When Cu2MnGa [Fm-3m] is calculated with DFT (LDA), the DOS within ~0.2 eV of EF is 0.337 states/eV per atom, the ⟨vF⟩ is 7.314 10⁵ m/s, the spin polarization ratio near the Fermi energy is 0.62 % and the largest atomic spin magnetic moment is 3.460 μB.
When PbMg2As2O8 [R-3] is calculated with DFT-HSE06, the calculated band gap is 5.17 eV.
We ran vdW-DF3-opt2 on stannite-type ZnCu2SiTe4 and found that its calculated Eg^dir is 0.248 eV. When ZnCu2SiTe4 (I-42m) is measured, the band gap is 1.47 eV (stannite, 300 K, direct).
We ran DFT-r2SCAN on Mg4Ta2Pd3Pt3 [P4/mmm] and found that its length of lattice vector a is 4.149 Å, its unit cell dimension c is 10.97 Å, its volumetric mass density is 11.99 g/cm³ and its ⟨dNN⟩ is 2.742 Å.
When TiSe2 [P63/mmc] is calculated with PET-OMAD-S (machine-learned potential) (remark: doubtful: it includes the strain energy of another functional's geometry), the formation energy is -1.01 eV/atom.
We ran DFT-HSE06 on B5AlP5As [P3m1] (uniaxial strain ε = +1.5% along [11-20]) (remark: doubtful) and found that its calculated Eg^dir is 1.820 eV.
When H5AsCl2 [Imm2] is calculated with r2SCAN+D3(BJ), the frequency of the lowest Γ-point optical mode (negative values denote imaginary frequencies) is 28.08 1/cm.
When Ga2S2Te [I41md] (uniaxial strain ε = -0.5% along [100]) is calculated with TASK, the calculated band gap is 3.12 eV.
We ran vdW-DF3-opt1 on AlAuHf2 [I4/mmm] and found that its volume is 18.4 A^3/atom.
When GaInMn2La6S14 [P3] (AFM stacking of FM (0001) layers) is calculated with DFT-HSE06, the volume is 23.5 A^3/atom.
We ran DD-RSH-CAM on Sc2S2Se [Immm] and found that its calculated Eg^dir is 2.841 eV.
We ran DFT-r2SCAN on SnTi2Ca2O8 [C2/m] (uniaxial strain ε = +3% along [001]) and found that its elastic strain energy is 7.020 meV/atom and its uniaxial tensile stress (negative in compression) is 5.890 GPa.
We ran DD-RSH-CAM on C2H6N10O2 [P-1] (at 4 GPa) and found that its calculated Eg^dir is 6.029 eV.
We ran r2SCAN+SOC on CrNaS2 [P-3m1] (with the lattice vectors of NaRhS2) and found that its largest atomic spin magnetic moment is 3.076 μB and its magnitude of the largest atomic orbital magnetic moment is 0.017 μB. In experiments on unstrained CrNaS2 (R-3m), the ordered moment is 2.48 μB (for Cr, powder neutron diffraction).
When ThSi2-type BaGe2 [I41/amd] is calculated with DFT-PBEsol, the bulk modulus is 46 GPa.
When Ru2NiSi2 [I4mm] is calculated with DFT-r2SCAN, the formation energy is -0.45 eV/atom.
We ran r2SCAN+rVV10 on Sn4S3SeTe4 [P3m1] (remark: doubtful) and found that its DOS within ~0.4 eV of EF is 0.505 states/eV per atom.
We ran DFT-HSE06 on Rb2CaMgSb2 [P-4m2] (on the lattice of Rb2CaMgBi2) and found that its calculated band gap is 1.60 eV.
When Pt6NiMn [I4/mmm] is calculated with PBEsol+DMFT, the largest persistent d-electron local moment in the paramagnet is 3.870 μB and the largest instantaneous d-shell moment m_inst is 3.995 μB.
When MgMn3SeSTe2 [Cm] (on the lattice of MgCd3SeSTe2) is calculated with BLYP, the total magnetic moment per atom is 1.88 μ_B/atom.
We ran DFT-r2SCAN on Sc4Au4TeSe7 [Pm] and found that its calculated band gap is 0.96 eV.
When Ga2PbAu2 [P63/mmc] is calculated with MACE-MPA-0 (machine-learned potential), the formation energy is -0.18 eV/atom.
We ran DFT-PBEsol on SnZn2Co3 [P-3m1] and found that its volume is 12.4 A^3/atom.
We ran DFT-r2SCAN on NiRu5W2 [Amm2] ((001) biaxial strain, ε = -2%) (remark: doubtful) and found that its elastic strain energy is 21.79 meV/atom.
When C2Cl4N3P [Cmcm] (at 1.5 GPa) is calculated with rVV10, the volume is 17.6 A^3/atom.
We ran DFT-r2SCAN on Fe4CoPt3 [P4/mmm] and found that its volume is 13.3 A^3/atom.
When Al4GaInSb4As2 [Cm] is calculated with PET-OMAD-S (machine-learned potential), the formation energy is -0.17 eV/atom.
We ran evGW@r2SCAN on Zn3Cd2MgS6 [P3m1] and found that its calculated Eg^dir is 3.061 eV.
We ran DFT-r2SCAN on Sr3SnH2 [Cmcm] and found that its hole conductivity effective mass (directional harmonic mean) is 0.568 m0.
We ran DFT-PBEsol on KGaSiS4 [I-4] (I-4 order with 33% unlike pairs) and found that its volume is 25.5 A^3/atom.
When Mn4P3 [C2/m] is calculated with DFT-HSE06, the DOS within ~0.4 eV of EF is 0.316 states/eV per atom, the spin polarization ratio near the Fermi energy is -20.95 % and the largest atomic spin magnetic moment is 3.262 μB.
We ran MS-B86bl on MnCo2Pb [Fm-3m] (-0.75% uniaxial strain along [001]) and found that its DOS within ~0.2 eV of EF is 0.557 states/eV per atom, its ⟨vF⟩ is 4.224 10⁵ m/s, its spin polarization ratio near the Fermi energy is 6.02 %, its largest atomic spin magnetic moment is 3.494 μB, its elastic strain energy is 0.302 meV/atom and its uniaxial tensile stress (negative in compression) is -0.926 GPa.